Calculated properties

Calculations on Sc(Me-amd)Cp2 adsorbed on Sc/Si-terminated ScSi(010) (axes c < a < b) (Me-amd: N,N'-dimethylacetamidinate) with detailed balance with unit sticking on optB88-vdW//rev-vdW-DF2 (remark: the same calculation in rev-vdW-DF2 missed its lab check on binding energies; an adsorbate's ring lies on the surface, and has nearly left its metal; some starts fell apart, so it may be short-lived) yield a log10 of the rate constant for desorption in s⁻¹ at 200 °C of -7.7, a log10 of the rate constant for desorption in s⁻¹ at 300 °C of -2.6 and a log10 of the rate constant for desorption in s⁻¹ at 400 °C of 1.0.
Calculations on SiF3CH3 adsorbed on Si-terminated ZrSi2(021) (axes c < a < b) with detailed balance with unit sticking on rev-vdW-DF2 (remark: this method missed its lab check on binding energies) yield a log10 of the rate constant for desorption in s⁻¹ at 200 °C of 13.0, a log10 of the rate constant for desorption in s⁻¹ at 300 °C of 13.3 and a log10 of the rate constant for desorption in s⁻¹ at 400 °C of 13.5.
With detailed balance with unit sticking on optB88-vdW//rev-vdW-DF2, we obtain for Zr(N(CH3)2)4 adsorbed on Al-terminated D023-ZrAl3(110) (remark: the same calculation in rev-vdW-DF2 missed its lab check on binding energies) a log10 of the rate constant for desorption in s⁻¹ at 200 °C of -3.8, a log10 of the rate constant for desorption in s⁻¹ at 300 °C of 0.9 and a log10 of the rate constant for desorption in s⁻¹ at 400 °C of 4.2.
With detailed balance with unit sticking on r2SCAN+rVV10//rev-vdW-DF2, we obtain for Ir(CH2CHCHCH2)Cp adsorbed on Ir(100) (remark: the same calculation in rev-vdW-DF2 missed its lab check on binding energies) a log10 of the rate constant for desorption in s⁻¹ at 200 °C of -2.8, a log10 of the rate constant for desorption in s⁻¹ at 300 °C of 0.7 and a log10 of the rate constant for desorption in s⁻¹ at 400 °C of 3.1.
With detailed balance with unit sticking on optB88-vdW//rev-vdW-DF2, we obtain for HfBr4 on Hf/N-terminated HfN(100) (remark: the same calculation in rev-vdW-DF2 missed its lab check on binding energies) a log10 of the rate constant for desorption in s⁻¹ at 200 °C of -30.5, a log10 of the rate constant for desorption in s⁻¹ at 300 °C of -22.1 and a log10 of the rate constant for desorption in s⁻¹ at 400 °C of -16.2.
With detailed balance with unit sticking on r2SCAN+rVV10//rev-vdW-DF2, we obtain for AlH(N(CH3)2)2 adsorbed on Al/Cu-terminated θ-CuAl2(101) (remark: the same calculation in rev-vdW-DF2 missed its lab check on binding energies) a log10 of the rate constant for desorption in s⁻¹ at 200 °C of -8.4, a log10 of the rate constant for desorption in s⁻¹ at 300 °C of -3.5 and a log10 of the rate constant for desorption in s⁻¹ at 400 °C of -0.2.
With detailed balance with unit sticking on rev-vdW-DF2, we obtain for AlH2(dmap) adsorbed on Ni(111) (dmap: 1-dimethylamino-2-propoxide) (remark: this method missed its lab check on binding energies; some starts fell apart, so it may be short-lived) a log10 of the rate constant for desorption in s⁻¹ at 200 °C of -7.2, a log10 of the rate constant for desorption in s⁻¹ at 300 °C of -2.8 and a log10 of the rate constant for desorption in s⁻¹ at 400 °C of 0.2.
Calculations on Ni(PF3)4 adsorbed on the Si-terminated NiSi2(111) surface with detailed balance with unit sticking on rev-vdW-DF2 (remark: this method missed its lab check on binding energies) yield a log10 of the rate constant for desorption in s⁻¹ at 200 °C of 12.5, a log10 of the rate constant for desorption in s⁻¹ at 300 °C of 13.2 and a log10 of the rate constant for desorption in s⁻¹ at 400 °C of 13.6.
With detailed balance with unit sticking on optB88-vdW//rev-vdW-DF2, we obtain for AlH3(N(CH3)3) adsorbed on Al/Cu-terminated η2-CuAl(001) (axes b < c < a) (remark: the same calculation in rev-vdW-DF2 missed its lab check on binding energies) a log10 of the rate constant for desorption in s⁻¹ at 200 °C of -4.2, a log10 of the rate constant for desorption in s⁻¹ at 300 °C of -0.3 and a log10 of the rate constant for desorption in s⁻¹ at 400 °C of 2.4.
Calculations on Al(CH3)Cl2 adsorbed on Al-terminated NiAl(100) with detailed balance with unit sticking on optB88-vdW//rev-vdW-DF2 (remark: the same calculation in rev-vdW-DF2 missed its lab check on binding energies) yield a log10 of the rate constant for desorption in s⁻¹ at 200 °C of -10.1, a log10 of the rate constant for desorption in s⁻¹ at 300 °C of -5.4 and a log10 of the rate constant for desorption in s⁻¹ at 400 °C of -2.1.
With detailed balance with unit sticking on rev-vdW-DF2, we obtain for Hf(N(CH3)2)4 adsorbed on Si-terminated HfSi(210) (axes b < c < a) (remark: this method missed its lab check on binding energies) a log10 of the rate constant for desorption in s⁻¹ at 200 °C of -5.1, a log10 of the rate constant for desorption in s⁻¹ at 300 °C of -0.1 and a log10 of the rate constant for desorption in s⁻¹ at 400 °C of 3.4.
Calculations on the O2 adsorbate on Rh(100) with detailed balance with unit sticking on RPBE//rev-vdW-DF2 (remark: the same calculation in rev-vdW-DF2 missed its lab check on binding energies) yield a log10 of the rate constant for desorption in s⁻¹ at 200 °C of 3.4, a log10 of the rate constant for desorption in s⁻¹ at 300 °C of 5.7 and a log10 of the rate constant for desorption in s⁻¹ at 400 °C of 7.2.
Calculations on the Pt(PF3)4 adsorbate on Pt(111) with detailed balance with unit sticking on optB88-vdW//rev-vdW-DF2 (remark: the same calculation in rev-vdW-DF2 missed its lab check on binding energies) yield a log10 of the rate constant for desorption in s⁻¹ at 200 °C of 9.5, a log10 of the rate constant for desorption in s⁻¹ at 300 °C of 10.8 and a log10 of the rate constant for desorption in s⁻¹ at 400 °C of 11.6.
Calculations on CH3 adsorbed on the Al-terminated Ni2Al3(10-11) surface with detailed balance with unit sticking on RPBE//rev-vdW-DF2 (remark: the same calculation in rev-vdW-DF2 missed its lab check on binding energies) yield a log10 of the rate constant for desorption in s⁻¹ at 200 °C of -7.3, a log10 of the rate constant for desorption in s⁻¹ at 300 °C of -3.3 and a log10 of the rate constant for desorption in s⁻¹ at 400 °C of -0.6.
Calculations on SiH3Br adsorbed on Si/Ti-terminated C54-TiSi2(131) (axes a < b < c) with detailed balance with unit sticking on r2SCAN+rVV10//rev-vdW-DF2 (remark: the same calculation in rev-vdW-DF2 missed its lab check on binding energies; some starts fell apart, so it may be short-lived) yield a log10 of the rate constant for desorption in s⁻¹ at 200 °C of -1.4, a log10 of the rate constant for desorption in s⁻¹ at 300 °C of 1.7 and a log10 of the rate constant for desorption in s⁻¹ at 400 °C of 3.8.
With detailed balance with unit sticking on rev-vdW-DF2, we obtain for SiCl2F2 on Si/Ti-terminated Ti5Si3(0001) (remark: this method missed its lab check on binding energies; the program warned about an electronic state) a log10 of the rate constant for desorption in s⁻¹ at 200 °C of -5.6, a log10 of the rate constant for desorption in s⁻¹ at 300 °C of -1.8 and a log10 of the rate constant for desorption in s⁻¹ at 400 °C of 0.9.
With detailed balance with unit sticking on r2SCAN+rVV10//rev-vdW-DF2, we obtain for Al[CH3C(NCH3)2]Cl2 adsorbed at the Al-terminated (100) facet of RuAl (Me-amd: N,N'-dimethylacetamidinate) (remark: the same calculation in rev-vdW-DF2 missed its lab check on binding energies) a log10 of the rate constant for desorption in s⁻¹ at 300 °C of -1.0 and a log10 of the rate constant for desorption in s⁻¹ at 400 °C of 2.1.